Computed values

According to r2SCAN+rVV10//rev-vdW-DF2, the reaction NiCp(NO)* + H* → Ni(NO)* + CpH* on Al/Ni-terminated NiAl(110) precovered with 10.7 H per nm² (A = 0.94 nm²) (remark: the same calculation in rev-vdW-DF2 missed its lab check on clean surfaces' barriers; the layer rearranges into a higher form than its reference, and a lower one may exist; the path's real top is probably higher; the barrier may be too low, as DFT didn't follow the whole path; a lower path may have been missed; only an estimate, as no saddle converged) has an activation energy relative to the separately adsorbed reactants of 2.42 eV.
According to r2SCAN+rVV10//rev-vdW-DF2, the reaction NH* + O* → OH* + N* on Si-terminated CoSi2(111) precovered with 9.9 N per nm² (A = 1.12 nm²) (remark: the same calculation in rev-vdW-DF2 missed its lab check on clean surfaces' barriers; the surface itself rearranges; the layer rearranges into a higher form than its reference, and a lower one may exist; an adsorbed state may be short-lived; the program warned about an electronic state; may include a further rebuilding of the surface; a lower minimum lies just before the saddle) has an activation energy relative to the separately adsorbed reactants of 0.56 eV.
At the RPBE//rev-vdW-DF2 level, the CHCHCC(O)CH₂CH₂CC + O → CCHCC(O)CH₂CH₂CC + OH reaction with all species adsorbed on Ir(100) shows an activation energy relative to the separately adsorbed reactants of 0.95 eV.
According to RPBE//rev-vdW-DF2, the reaction Ru(C6H6)(chd)* + O* → Ru(cyclo[CCHCHCHCHCH])(chd)* + OH* on Ru(0001) precovered with 7.5 O per nm² (1.59 nm² cell, chd: 1,3-cyclohexadiene) (remark: a lower path, on which other bonds change too, may exist) has an activation energy relative to the separately adsorbed reactants of 1.02 eV.
According to r2SCAN+rVV10//rev-vdW-DF2, Al(CH₃CH(CH₂)CH₃)3* + CuI* → Al(CH₃CH(CH₂)CH₃)3I* + Cu* on the Al/Cu-terminated (101) surface of θ-CuAl₂ (remark: the same calculation in rev-vdW-DF2 missed its lab check; only an estimate, as no saddle converged) has an activation energy relative to the separately adsorbed reactants of 0.44 eV.
According to r2SCAN+rVV10//rev-vdW-DF2, the reaction MoH2Cp2* + H* → MoH2(Cp)* + CpH* on Si-terminated Mo5Si3(110) (remark: the same calculation in rev-vdW-DF2 missed its lab check; the path may rise further; only an estimate, as no saddle converged) has an activation energy relative to the separately adsorbed reactants of 1.55 eV.
At the RPBE//rev-vdW-DF2 level, the reaction Ni(CH2CHCH2)* + O* → Ni* + CH2CHCH2O* on Ni(111) (remark: only an estimate, as no saddle converged) shows an activation energy relative to the separately adsorbed reactants of 1.97 eV.
According to optB88-vdW//rev-vdW-DF2, the reaction AlCl* + H* → Al* + HCl* on Al-terminated D023-ZrAl3(110) (remark: the same calculation in rev-vdW-DF2 missed its lab check; only an estimate, as no saddle converged) has an activation energy relative to the separately adsorbed reactants of 1.93 eV.